PET-OMat-S (machine-learned potential) gives FeMnNiPd (Pmm2, orthorhombic) an E$_{form}$ of -0.05 eV atom⁻¹.
SCAN gives ordered MoSe$_{1.25}$Te$_{0.75}$ (P3m1, trigonal) (+2.4% biaxial strain in the (0001) plane) a calculated minimum direct energy gap of 0.655 eV.